Crystal; Space group; Method; Result
tetragonal PaCl4F; I4/m, No. 87; r2SCAN+rVV10; "mean Bader charge (Pa) 2.80 e; mean Bader charge (Cl) -0.52 e; mean Bader charge (F) -0.73 e"
monoclinic Ca2Rh3As2; C2/m, No. 12; r²SCAN; "mean Bader charge (Ca) 1.38 e; mean Bader charge (Rh) -0.58 e; mean Bader charge (As) -0.50 e"
monoclinic Fr2Ti2O5; C2/m, No. 12; r2SCAN+U; "mean Bader charge (Fr) 0.86 e; mean Bader charge (Ti) 2.28 e; mean Bader charge (O) -1.26 e"
Ta3CoRu2; Cmmm; r²SCAN; "mean Bader charge (Ta) 1.08 e; mean Bader charge (Co) -0.68 e; mean Bader charge (Ru) -1.27 e"
orthorhombic Ba2Au6AlGe; Immm, No. 71; r²SCAN; "mean Bader charge (Ba) 1.43 e; mean Bader charge (Au) -0.88 e; mean Bader charge (Al) 1.99 e; mean Bader charge (Ge) 0.41 e"
orthorhombic MgCrVS4; Imma, No. 74; r²SCAN; "mean Bader charge (Mg) 1.67 e; mean Bader charge (Cr) 1.43 e; mean Bader charge (V) 1.57 e; mean Bader charge (S) -1.17 e"
monoclinic TlCu3Se2; C2/m, No. 12; r²SCAN; "mean Bader charge (Tl) 0.57 e; mean Bader charge (Cu) 0.31 e; mean Bader charge (Se) -0.75 e"
HfCu2Au2; R-3m; r²SCAN; "mean Bader charge (Hf) 1.82 e; mean Bader charge (Cu) -0.07 e; mean Bader charge (Au) -0.84 e"
orthorhombic Sr2InSn5; Immm, No. 71; r²SCAN; "mean Bader charge (Sr) 1.27 e; mean Bader charge (In) -0.19 e; mean Bader charge (Sn) -0.47 e"
Ba3ZnIn; P21/c; r²SCAN; "mean Bader charge (Ba) 0.89 e; mean Bader charge (Zn) -1.30 e; mean Bader charge (In) -1.36 e"
monoclinic Na2Fe(SO4)F3; P21/m, No. 11; r2SCAN+U; "mean Bader charge (Na) 0.91 e; mean Bader charge (Fe) 2.11 e; mean Bader charge (S) 4.09 e; mean Bader charge (O) -1.42 e; mean Bader charge (F) -0.78 e"
Ba2IrAgN; P4/mmm; r2SCAN+rVV10; "mean Bader charge (Ba) 1.24 e; mean Bader charge (Ir) -0.35 e; mean Bader charge (Ag) -0.85 e; mean Bader charge (N) -1.28 e"